First-principles data

PBEsol on r²SCAN geometries run on amorphous HfO2 between W(110) electrodes with 6.2 more O per nm², interstitial O (1.4 Å outside the electrode's outer plane; nearest its centre are O at 0.0 Å, W at 2.1 Å and W at 2.2 Å) in a stack (remark: atoms' shifts narrowly missed their lab check; one small model of the interface; the stack has a lower, rebuilt form) finished: initial-state W 4f binding-energy shift caused by the defect (one atom 2.1 Å from the defect's centre) = 0.35 eV, initial-state W 4f binding-energy shift caused by the defect (one atom 2.2 Å from the defect's centre) = 0.34 eV, initial-state W 4f binding-energy shift caused by the defect (one atom 2.3 Å from the defect's centre) = 0.38 eV, initial-state Hf 4f binding-energy shift caused by the defect (mean over 2 atoms 2.4 Å from the defect's centre) = 0.15 eV, initial-state O 1s binding-energy shift caused by the defect (mean over 2 atoms 2.6 Å from the defect's centre, the lower in value of 2 sorts there) = -0.05 eV, initial-state O 1s binding-energy shift caused by the defect (mean over 2 atoms 2.6 Å from the defect's centre, the higher in value of 2 sorts there) = 0.01 eV